| Crystal | Space group | Case | Theory | Remark | Result |
|---|---|---|---|---|---|
| gaseous SbMe2(NCO) | - | name: (isocyanato)dimethylantimony | binary-encounter-Bethe (BEB) theory on Hartree-Fock orbitals with an ωB97M-V threshold | not checked against measurements | peak electron-impact total ionization cross section (TICS) 13.8 Å²; electron impact energy at maximum σ_ion 76 eV |
| Rh3Ga5 | P-1 | r2SCAN structure, axes a < b < c | DFT (r2SCAN) | - | constant-mean-free-path ρλ (harmonic mean over the three principal axes) 46.4 ×10⁻¹⁶ Ω m² |
| α-cristobalite SiO2(101) surface with 4.9 single silanol groups per nm² | - | C atom (in C6H14NSi; bonded to 2 H, N and C; one of 2 alike) of the adsorbed product of the step O-H* + SiMe3(NC4H8) → O-SiMe2(NC4H8)* + CH4, coverage 0.61 per nm² | r2SCAN on r2SCAN+rVV10 geometries | the product may have lower forms | ground-state Bader charge of C 0.29 e; final-state partial charge on C from Bader analysis, including the charge of the core hole -0.73 e; Bader electrons gained by the adsorbate upon core-hole creation (overestimates the charge transfer) 0.08; spread of the C 1s initial-state shifts across like atoms (highest minus lowest) 0.30 eV |
| gaseous Ti(CH3)2Cp2 | - | - | PBE0-D3(BJ) | - | shortest Ti-C distance from center to ligand 2.148 Å; longest Ti–C distance, centre to ligand 2.41 Å; IAO charge on the central Ti 1.25 e; net Bader charge on the Ti center 1.82 e |
| gaseous TeOF3 | - | name: trifluorooxotellurium | ωB97X-D3(BJ) | - | minimum F atomic spin population (Hirshfeld) -0.01; maximum Hirshfeld atomic spin population for F 0.04 |
| Ga_i in a-SiCN:H ([H] = 39 at.%) | - | charge +1, mean over cells' lowest sites | DFT (r2SCAN) | the glass is a bond-switching model | q_Bader(Ga) 0.91 e; net magnetic moment (spin) 0 Bohr magnetons |
| oxygen vacancy in amorphous indium–gallium–zinc oxide (In:Ga:Zn atomic ratio 1:4:1) | - | mean over samples, Fermi level at the conduction band minimum, against ½O2 | DD-PBE0 | a learned potential made the glass; not checked against measurements | formation energy of the energetically most favourable site, charge +2 3.77 eV; formation energy of the energetically most favourable site, charge 0 2.64 eV |
| amorphous In-Ga-Zn oxide (In:Ga:Zn = 1:3:2) | - | Zn atom (neighbours O at 1.94, 1.98, 2.09 and 2.44 Å; nearest metal In at 2.95 Å; 2.01 Å from the defect) at an O vacancy (charge +1; the missing O was bonded to 1 In, 1 Ga and 1 Zn; nearest metals Ga at 1.7 Å, Zn at 2.0 Å, In at 2.5 Å, Ga at 3.1 Å and In at 3.4 Å) | DFT (r2SCAN) | a learned potential made the glass; this form is never the stable one in HSE06 | spin-up minus spin-down s-electron count in the atomic PAW sphere 0.025 electrons; p component of the local spin magnetization in the PAW sphere 0.036 electrons; d spin density integrated over the atom's PAW sphere 0.012 electrons |
| Rh(CH2CHCH2)3(a) → Rh(CH2CHCH2)2(CH2CHCH)(a) + H(a) on the Rh(111) surface with a preadsorbed hydrogen density of 5.1 atoms/nm² | - | 1.57 nm² cell | harmonic transition-state theory on r2SCAN+rVV10//rev-vdW-DF2 | the same calculation in rev-vdW-DF2 missed its lab check on clean surfaces' barriers; the slab's lower magnetic state isn't used; may be too fast, as any rise to the separated fragments isn't counted | log10 kf(200 °C) in s⁻¹ 9.0; log10 kf(300 °C) in s⁻¹ 9.6; log10 kf(400 °C) in s⁻¹ 10.1 |
| non-crystalline SrTiO3 | - | reaction Ti-O + H2O → Ti-OH + H-O of one molecule with one Ti-O bond, at one 1.78 Å bond picked as typical, with the attacked Ti bonded to 4 O, and the leaving O to 1 Ti and 3 Sr at angles of 99°, 108° and 133° to the bond | rev-vdW-DF2 on r2SCAN+rVV10 geometries | the same calculation in r2SCAN+rVV10 missed its lab check on reaction energies; a learned potential made the glass; other bonds change too; the search is unsure in glasses with a metal; the attacked bond doesn't fully break | ΔE_rxn (vs. free molecule + empty glass, negative = favourable) 0.08 eV |
| amorphous multicomponent oxide with In, Ga and Zn cations in a mole ratio of 1:3:6 | - | Ga atom (with a share of the trapped electrons; neighbours O at 1.82, 1.85 and 1.91 Å; nearest metal Zn at 2.59 Å; 1.65 Å from the defect) at an O vacancy (charge 0; the missing O was bonded to 2 Ga and 2 Zn; nearest metals Ga at 1.4 Å, Ga at 1.6 Å, Zn at 2.1 Å, Zn at 2.5 Å and Zn at 3.3 Å) | DFT (r2SCAN) | a learned potential made the glass | Δns in the atomic sphere relative to the same atom without the defect 0.06 |
| single Sn atom adsorbed on a suspended 2H-MoSe2 monolayer | - | - | hybrid DFT (HSE06) | such values missed their lab check | (0/+1) charge transition level above the VBM 0.93 eV; (0/+1) charge transition level below the CBM 1.05 eV; (+1/0) charge transition level relative to the vacuum level -4.79 eV |
| VAl3 (vanadium trialuminide) | I4/mmm | (2 1 3) face, outer planes as cut: V/Al/Al/Al at depths of 0.0/0.4/0.7/1.1 Å, axes: 3.8 × 3.8 × 8.3 Å | r2SCAN+rVV10//rev-vdW-DF2 | not checked against measurements | E_vac − EF 4.16 eV |
| Si (elemental silicon) | - | boron–indium defect pair (B_Si–In_Si), charge -1, spin 1/2, about C3v symmetry, nucleus: Si with 4 Si at 2.36 Å, 5.69 Å from the atom with the most spin, mean of 3 alike | PBEsol on HSE06 geometries | the isotropic part lacks core polarization | ²⁹Si a_iso -5.90 MHz; ²⁹Si anisotropic hyperfine parameter b (with A∥ = a + 2b) -1.60 MHz |
| isolated neutral Li–Nb atom pair | - | lowest electronic state found, classical scattering by the repulsive part of the potential, by centre-of-mass energy | scalar-relativistic r2SCAN | not checked against measurements | momentum-transfer cross section at 100 eV 2.00 Å²; momentum-transfer cross section at 300 eV 1.03 Å²; momentum-transfer cross section at 1000 eV 0.438 Å²; momentum-transfer cross section at 3000 eV 0.163 Å² |
| Ta substituting for Si at the Σ11 (113)[1-10] symmetric tilt grain boundary in fluorite CoSi2 | - | most stable site, one solute atom per 0.94 nm² | DFT (r2SCAN) | - | shortest Ta-Co distance from the solute 2.37 Å; shortest Ta-Si distance from the solute 2.61 Å; net atomic charge of the Ta solute (Bader) 1.35 e; Hirshfeld magnetic moment of the Ta solute 0.00 Bohr magnetons; Voronoi volume of the Ta solute 14.7 Å3 |